First-principles data

Task: estimate the GGA-PBEsol result for a (11-20)-oriented Ga4BAs4Sb surface (R3m) (5.9 Å film).
Answer: ionization potential (IP) 4.74 eV

Task: estimate the BEEF-vdW result for iron on the aluminum site (site 3 of 5) in InAl5N4P2 (Cm) (1 in 15).
Answer: density of states within about 0.4 eV of the Fermi energy 0.102 states/eV per atom, degree of spin polarisation around EF -34.11 %, net spin magnetisation per cell 3.744 μB and largest local magnetic moment (spin contribution) 3.149 μB

Q: What does HSE give for a neutral Ga-on-Zn antisite (site 3 of 4) in Zn7Ga3 (P-1) (30-atom cell)?
A: The density of states within about 0.4 eV of the Fermi energy is 0.228 states/eV per atom.

Task: estimate the r²SCAN+SOC result for a (010)-oriented MgY3Ir3Zn2 surface (Amm2) (18.3 Å film).
Answer: WF 2.90 eV

Task: estimate the PET-OMat-S (machine-learned potential) result for a neutral missing scandium atom (site 2 of 2) in Sc2Ru4GaAl (P4/mmm) (32-atom cell, from the pure elements).
Answer: formation energy 2.00 eV

Task: estimate the WC result for a (110)-oriented MgSc2Co surface (P4/mmm) (4.4 Å film).
Answer: WF 2.83 eV

Task: estimate the GGA-PBEsol result for a (10-10) film of YPt2Sn (about 12 Å thick, with Pd for the outermost Pt).
Answer: calculated energy gap 0.00 eV

Task: estimate the r²SCAN+rVV10 result for a (11-20)-oriented Zr2NiAsP surface (P6_3/mmc) (5.7 Å film).
Answer: γ_surf 2.10 J m⁻²

Q: What does GGA-PBEsol give for a (11-20)-oriented AgZnGa surface (P3m1) (7.3 Å film)?
A: The WF is 4.09 eV.

Q: What does GGA-PBEsol give for a neutral Ti vacancy (site 3 of 3) in ZrTi3NbN5 (R3m) (40-atom cell, from the pure elements) (remark: doubtful: the cells may differ in a second way, such as a distortion that only some of them made, so their differences needn't come from the stated change)?
A: The formation energy is 3.48 eV.

Task: estimate the PET-OMat-S (machine-learned potential) result for AgHg2GaSe4 (I-42m).
Answer: formation energy from the elements -0.32 eV per atom

Q: What does GGA-PBEsol give for the (001) surface of HfTi5Ga6 (Immm) (6.0 Å film)?
A: The density of states within about 0.2 eV of the Fermi energy is 1.215 states/eV per atom.

Q: What does GGA-PBEsol give for a (10-10)-oriented Ag5Se surface (P-62m) (17.5 Å film)?
A: The WF is 5.04 eV.

Q: What does vdW-DF2 give for a (100)-oriented Cu2AlTeSe2 surface (Cmc2_1) (17.7 Å film)?
A: The density of states within about 0.2 eV of the Fermi energy is 0.637 states/eV per atom.

Q: What does PBEsol+DMFT give for nickel on the cobalt site (8-fold site) in FeCo3Al2 (P4/mmm) (1 in 12)?
A: The largest persistent d-electron local moment in the paramagnet is 2.518 μB and the highest instantaneous on-site magnetic moment of the d electrons is 2.744 μB.

Task: estimate the r²SCAN result for manganese on the cobalt site in CoPtNi2Al4 (P4mm) (1 in 4) (remark: doubtful: it includes the strain energy of another functional's geometry).
Answer: ΔE_sub 0.96 eV

Task: estimate the MACE-MPA-0 (machine-learned potential) result for MoPd7Rh (Fmm2).
Answer: transverse acoustic velocity vT in polycrystalline form 2.487 km/s and Debye temperature derived from elastic moduli 334.7 K

Q: What does r²SCAN give for a (10-10)-oriented Hf3Cu4Si2 surface (P-62m) (16.2 Å film)?
A: The WF is 3.48 eV.

Q: What does SCAN+rVV10 give for neutral antisite carbon on the bismuth sublattice in MgLa2CBi (P4/mmm) (40-atom cell, from the pure elements) (remark: doubtful: it includes the strain energy of another functional's geometry)?
A: The formation energy is 4.97 eV.

Task: estimate the GGA-PBEsol result for a (100)-oriented LiEuO2 surface (Pnma) (5.6 Å film).
Answer: density of states within about 0.2 eV of the Fermi energy 1.241 states/eV per atom, degree of spin polarisation around EF 100 % and largest local magnetic moment (spin contribution) 6.012 μB

Q: What does GAM give for a neutral Sb vacancy in RbAlSbH (R3m) (32-atom cell) (remark: doubtful: the moment doesn't fit the electron count, so bands are partly filled on this k-mesh)?
A: The net spin magnetisation per cell is 0.555 μB and the largest local magnetic moment (spin contribution) is 0.035 μB.

Q: What does TM give for a nanosheet of WMoS3Se (remark: doubtful)?
A: The ionization potential (IP) is 5.50 eV.

Q: What does SevenNet-0 (machine-learned potential) give for PbGeGa2F10 (C2)?
A: The atomic volume is 15.5 Å^3/atom.

Task: estimate the r²SCAN result for VW4Si3 (I4/mcm).
Answer: atomic volume 13.9 Å^3/atom

Q: What does HSE give for the (001) surface of Hf2TiC2 (C2/m) (11.7 Å film)?
A: The density of states within about 0.2 eV of the Fermi energy is 0.301 states/eV per atom.

Q: What does LDA give for the (11-20) surface of CaGeSeO6 (P312) (4.9 Å film)?
A: The calculated energy gap is 2.56 eV.

Q: What does SevenNet-0 (machine-learned potential) give for mercury on the aluminum site (3-fold site) in Ga2Al2N3P (R3m) (1 in 8)?
A: The ΔE_sub is 3.53 eV.

Task: estimate the r²SCAN+rVV10 result for silver on the copper site in Mg5CuO6 (C2/m) (1 in 4) (remark: doubtful: a missing or small moment may come from starting with too little spin, or none).
Answer: net spin magnetisation per cell 2 μB

Q: What does rev-vdW-DF2 give for sulfur on the bromine site (site 1 of 3) in C6NH6Br3 (P2_1/m) (1 in 6)?
A: The ΔE_sub is 1.29 eV.

Task: estimate the SOGGA result for a (110)-oriented LaAuCuGa2 surface (P4/nmm) (4.3 Å film).
Answer: calculated energy gap 0.00 eV

Q: What does PET-OMAD-S (machine-learned potential) give for Pt3Ag5 (P4/mmm)?
A: The lowest optical-branch frequency at the BZ center (negative for an imaginary mode) is 39.06 1/cm.

Q: What does r²SCAN+D3(BJ) give for a nanosheet of Mo2S2SeTe (Pm) (4 layers) (remark: doubtful)?
A: The conduction band minimum below the vacuum level is 3.82 eV.